{"compound": "transition state 2 for oxidative attack of aqueous H2O2 on the Al-Sb bond of the AlSb model cluster AlCl2(H2O)-SbH2", "system": "3 further explicit waters, etchant at 1 mol/L, multistep oxidation; at this point: Sb-O forms, Al-Sb breaks, O-O breaks and H transfer", "method": "B3LYP-D4/C-PCM", "internuclear distance of the scissile Al–Sb bond to the leaving group [Å]": 2.778, "modulus of the imaginary frequency ω_i [cm-1]": 472}